Calculated properties

VK₂O₂S (space group Cmcm) by r²SCAN+rVV10 -> shear modulus 29 GPa, Young's modulus 72 GPa
Fe₂Y₃Si₃ (space group Cmcm) by r²SCAN -> formation energy -0.64 eV/atom
WAlLu₂N₅ (space group C2/m), NM calculation by r²SCAN -> computed least direct gap 1.50 eV
RuSnPd₂Te₆ (space group Pm), NM calculation by r²SCAN+rVV10 -> volume 24.6 Å³/atom
Sc6Ga2B (space group Fm-3m) by r²SCAN -> shear modulus 55 GPa, Young's modulus 132 GPa
AgHf2O3(BO3) (space group P21/c) by HSE06 -> volume 11.4 Å³/atom
Pd20Te7 (space group R-3) by r²SCAN -> net magnetic moment 0.00 μB/atom
ilmenite-type CaPbO3 (space group R-3) by r²SCAN -> computed band gap 1.98 eV
InBiSe₂ (space group R-3m) by r²SCAN+rVV10 -> net magnetic moment 0.00 μB/atom
TlCu3Ti2Se5 (space group Cmcm) by r²SCAN -> net magnetic moment 0.00 μB/atom
(210) Sn₄Pd₄Fe₃Ti₄ surface (space group P-43m) by r²SCAN -> surface energy 1.61 J/m2
Ga₃Mn₂Cr₂Nb₂C₃ (space group C2/c), double counting: fixed, bands: r2scan, kelvin: 600 by r²SCAN+DMFT at 600 K with a fixed double counting, paramagnetic -> paramagnet's gap by DMFT 0.0 eV, paramagnet's largest lasting local moment along one axis by DMFT 1.26 μB, largest instantaneous local moment along one axis by DMFT 2.31 μB
Zn₄PF₅ (space group I4/mcm) by r²SCAN+rVV10 -> net magnetic moment 0.00 μB/atom
MgMn4AlB4 (space group Pmmm) by r²SCAN -> computed band gap 0.00 eV
suolunite (Ca₂Si₂O₅(OH)₂·H₂O) (space group Fdd2) by r²SCAN -> computed band gap 5.97 eV
CuO (space group I41/acd) by r²SCAN+U -> lead of the best altermagnetic order over the best other -13.7 meV per magnetic atom
SnRuMn₂ (space group I-4m2) by r²SCAN -> shear modulus 71 GPa, Young's modulus 181 GPa
Ni4Pd (space group Cm), (100) surface by r²SCAN+rVV10 -> surface energy 2.54 J/m2
ZrWN2 (space group C2/m) by r²SCAN -> net magnetic moment 0.00 μB/atom
MoCu₄O₅ (space group I4) by r²SCAN -> computed band gap 0.86 eV
Y2Zr2O2N2I3F (space group P21/m) by diffusion Monte Carlo on cohesion (with LDA's fixed nodes, against r²SCAN+rVV10) -> correction by diffusion Monte Carlo to the cohesive energy -0.04 eV per atom
Al₅Cr₈Th₂Y₂GeC₆ (space group Amm2) by r²SCAN -> shear modulus 95 GPa, Young's modulus 227 GPa
Ta₂HfO₇ (space group P2₁/c) by r²SCAN+rVV10 -> net magnetic moment 0.00 μB/atom
BiTlKF₆ (space group Pc) by G0W0 from HSE06 -> least direct gap by G0W0 from HSE06 5.33 eV, excess of the least direct gap over the band gap by G0W0 from HSE06 0.00 eV